Simulation summary

Within PET-OMat-S (machine-learned potential), NiPdTi4 (P4/mmm) is found to have a c44 of 78.10 GPa, a Poisson's ratio (Hill) of 0.342, an aggregate compressional wave velocity VP of 5.572 km/s, a S-wave velocity of the polycrystalline material of 2.728 km/s and a θD^el of 366.5 K.